{"formula": "Ag2ZnSnS4", "sg": "I-42m", "case": "no spin", "xc": "DFT-r2SCAN", "density [g/cm³]": 4.78, "cohesive energy [eV/atom]": 3.27, "experimental value": "Ag2ZnSnS4 (pirquitasite, I-4): density = 4.822 g/cm³ (X-ray density, natural mineral)"}
{"formula": "Ag3CuF6", "sg": "I4/m, tetragonal", "xc": "DFT-r2SCAN", "gain of a spin spiral over the lowest collinear order [meV per magnetic atom]": 0.0, "twist of the spin spiral [° per nm]": 0, "angle from collinear of the spiral's nearest spins that turn [°]": 0.00, "share of a twist's cost that competing couplings take away [%]": 70}
{"formula": "Rb3Co4F12", "sg": "P4/mmm, tetragonal", "xc": "DFT-r2SCAN", "magnetic moment [μB/atom]": 0.00}
{"formula": "CeNiC2", "sg": "Cc, monoclinic", "case": "NSP calculation", "xc": "DFT-r2SCAN", "formation energy [eV/atom]": -0.29}
{"formula": "CoMnO3", "sg": "R-3", "xc": "r2SCAN+U", "formation energy [eV/atom]": -1.68}
{"formula": "MgIr5Al2B2", "sg": "Cmmm", "xc": "DFT-r2SCAN", "volume [Å³/atom]": 13.1}
{"formula": "pyrochlore Lu2Sn2O7", "xc": "DD-RSH-CAM with spin-orbit coupling", "theoretical excess of the least direct gap over the band gap by DD-RSH-CAM [eV]": 0.00}
{"formula": "wolframite-type ZnWO4", "xc": "DFT-r2SCAN", "shear modulus [GPa]": 55.4, "Young's modulus [GPa]": 149}
{"formula": "TcIrGa4", "sg": "F222, orthorhombic", "xc": "DFT-HSE06", "theoretical band gap [eV]": 1.14}
{"formula": "RbLiSe", "sg": "P4/nmm", "xc": "DFT-r2SCAN", "density [g/cm³]": 3.57, "energy above competing phases [meV/atom]": -39, "cohesive energy [eV/atom]": 3.00}
{"formula": "BaHgO2", "sg": "P-6m2, hexagonal", "xc": "DFT-r2SCAN", "shear modulus [GPa]": 12, "Young's modulus [GPa]": 32}
{"formula": "FeCr2O7", "sg": "C2", "xc": "r2SCAN+U", "density [g/cm³]": 3.30, "energy above competing phases [meV/atom]": 49}
{"formula": "SrBi2Se4", "sg": "I-42d, tetragonal", "xc": "DFT-HSE06", "theoretical least direct gap [eV]": 2.01}
{"formula": "PrFeB4", "sg": "Cmmm, orthorhombic", "xc": "DFT-PBE", "formation energy [eV/atom]": -0.41}
{"formula": "KTaSe3", "sg": "P63mc, hexagonal", "xc": "r2SCAN+rVV10", "magnetic moment [μB/atom]": 0.00}
{"formula": "BaSrHf2O6", "sg": "P42/mcm", "xc": "r2SCAN+rVV10", "volume [Å³/atom]": 14.1}